{"formula": "a-In-Zn-O (cation ratio In:Zn = 1:3)", "case": "O atom (neighbours Zn at 2.08 Å (which has 5 O), Zn at 2.09 Å (5 O), In at 2.10 Å (5 O), In at 2.12 Å (5 O)), pristine, quenched model 2, 1 eV broadening, energies calibrated against the measured ZnO peak", "xc": "r²SCAN with half a core hole", "remark": "such values missed their lab check; a learned potential made the glass", "onset of the O K-edge absorption (where the cross-section reaches 0.25 Mb) [eV]": 530.85, "centroid of the O K-edge absorption (over 528 to 548 eV) [eV]": 538.74, "peak energy of the O K-edge absorption (1st of 2 peaks) [eV]": 533.2, "peak energy of the O K-edge absorption (2nd of 2 peaks) [eV]": 539.6}
{"formula": "amorphous mixed oxide of indium, gallium and zinc in the atomic proportions 2:1:1", "case": "O atom (neighbours Ga at 1.92 Å (which has 5 O), In at 2.02 Å (5 O), In at 2.03 Å (6 O); 3.75 Å from the defect) at an O vacancy (charge 0; the missing O was bonded to 2 In, 1 Ga and 1 Zn; nearest metals Zn at 1.4 Å, In at 2.3 Å, In at 2.4 Å, Ga at 2.4 Å and Zn at 3.5 Å), spectrum broadened by 1 eV, photon energies calibrated using the experimental ZnO peak", "xc": "r²SCAN with half a core hole", "remark": "such values missed their lab check; a learned potential made the glass; it may ionize in a larger cell", "onset of the O K-edge absorption (where the cross-section reaches 0.25 Mb) [eV]": 531.72, "centroid of the O K-edge absorption (over 528 to 548 eV) [eV]": 539.29, "peak energy of the O K-edge absorption (1st of 4 peaks) [eV]": 534.4, "peak energy of the O K-edge absorption (2nd of 4 peaks) [eV]": 540.5, "peak energy of the O K-edge absorption (3rd of 4 peaks) [eV]": 544.4, "peak energy of the O K-edge absorption (4th of 4 peaks) [eV]": 547.0}
{"formula": "amorphous mixed oxide of indium, gallium and zinc in the atomic proportions 10:1:1", "case": "mean spectrum of 8 random O atoms, pristine, quenched model 4, 1 eV broadening, energies calibrated against the measured ZnO peak", "xc": "r²SCAN with a full core hole", "remark": "such values missed their lab check; a learned potential made the glass", "onset of the O K-edge absorption (where the cross-section reaches 0.25 Mb) [eV]": 531.23, "centroid of the O K-edge absorption (over 528 to 548 eV) [eV]": 538.36, "peak energy of the O K-edge absorption (1st of 3 peaks) [eV]": 532.9, "peak energy of the O K-edge absorption (2nd of 3 peaks) [eV]": 535.4, "peak energy of the O K-edge absorption (3rd of 3 peaks) [eV]": 538.0}
{"formula": "InGaZnO4 in a low-density amorphous state at 4.75 g/cm³", "case": "O atom (neighbours Ga at 1.84 Å (which has 4 O), In at 2.12 Å (5 O), In at 2.13 Å (6 O)), pristine, quenched model 3, 1 eV broadening, energies calibrated against the measured ZnO peak", "xc": "r²SCAN with half a core hole", "remark": "such values missed their lab check; a learned potential made the glass", "onset of the O K-edge absorption (where the cross-section reaches 0.25 Mb) [eV]": 532.09, "centroid of the O K-edge absorption (over 528 to 548 eV) [eV]": 538.62, "peak energy of the O K-edge absorption (1st of 2 peaks) [eV]": 533.9, "peak energy of the O K-edge absorption (2nd of 2 peaks) [eV]": 538.0}